{"formula": "alpha-Al2O3", "sg": "R-3c", "case": "La on Al's site next to interstitial Cu, charge 0, spin 1/2, about C1 symmetry", "xc": "PBEsol on HSE06 geometries", "remark": "this charge is never the stable one", "spin population summed over all Al atoms [electrons]": 0.21, "spin population summed over all Cu atoms [electrons]": 0.26, "spin population summed over all La atoms [electrons]": 0.09, "spin population summed over all O atoms [electrons]": 0.44}
{"formula": "aluminum nitride", "case": "pair made of an O-on-N substitution and an Y-on-Al substitution, q = 0, S = 1/2, approximately C1 symmetry", "xc": "HSE06", "remark": "this charge is never the stable one", "spin population summed over all Al atoms [electrons]": 0.42, "spin population summed over all N atoms [electrons]": 0.26, "spin population summed over all O atoms [electrons]": 0.08, "spin population summed over all Y atoms [electrons]": 0.23}